DFT results

Pr₂CoAl₄Si₂ (I4/mmm, No. 139) by r²SCAN -> calculated density 4.85 g cm⁻³, energy above the convex hull of competing phases 42 meV/atom, DOS(EF) 0.29 per eV per atom
barium squarate (I4/mcm, No. 140) by r2SCAN+rVV10 -> calculated density 3.35 g cm⁻³, energy above the convex hull of competing phases 327 meV/atom, crystal binding energy relative to isolated atoms 6.23 eV atom⁻¹
Nd₂MnRhO₆ (P2₁/c, No. 14) by r²SCAN -> calculated density 7.51 g cm⁻³, energy above the convex hull of competing phases 17 meV/atom
Na3Ca3AlSb4 (P63mc) by r2SCAN+rVV10 -> calculated density 3.58 g cm⁻³, energy above the convex hull of competing phases -20 meV/atom, crystal binding energy relative to isolated atoms 3.14 eV atom⁻¹
CdAlAsSe (R3m, No. 160) by r2SCAN+rVV10 -> calculated density 4.66 g cm⁻³, energy above the convex hull of competing phases 241 meV/atom, crystal binding energy relative to isolated atoms 3.14 eV atom⁻¹, DOS(EF) 0.14 per eV per atom
Ta₅₄Be (P4/mmm, No. 123), spin polarization neglected by r²SCAN -> calculated density 16.45 g cm⁻³, crystal binding energy relative to isolated atoms 7.84 eV atom⁻¹, DOS(EF) 1.164 per eV per atom
Ga2Se3 (P21/m) by r2SCAN+D4 -> calculated density 4.64 g cm⁻³, energy above the convex hull of competing phases 44 meV/atom
LaIr₂Ga₂ (P4/nmm, No. 129) by GGA-PBEsol -> calculated density 11.87 g cm⁻³, DOS(EF) 0.43 per eV per atom
Hf24Ge7O60(CO4) (P-42m) by r²SCAN -> calculated density 9.41 g cm⁻³, energy above the convex hull of competing phases 38 meV/atom, crystal binding energy relative to isolated atoms 7.11 eV atom⁻¹
MgAl₂Se₄ (R3̄m, No. 166) by r²SCAN -> calculated density 3.79 g cm⁻³, energy above the convex hull of competing phases 29 meV/atom, crystal binding energy relative to isolated atoms 3.85 eV atom⁻¹
CdI2-type zirconium ditelluride by r2SCAN+rVV10 -> calculated density 6.17 g cm⁻³, energy above the convex hull of competing phases -73 meV/atom, crystal binding energy relative to isolated atoms 4.69 eV atom⁻¹, DOS(EF) 0.20 per eV per atom; vs lab value: density = 6.38 g/cm³, cohesive energy = 4.58 eV per atom (heats of formation)
MgCdTe₂ (P3m1, No. 156) by r2SCAN+rVV10 -> calculated density 4.78 g cm⁻³, energy above the convex hull of competing phases 4 meV/atom, crystal binding energy relative to isolated atoms 2.81 eV atom⁻¹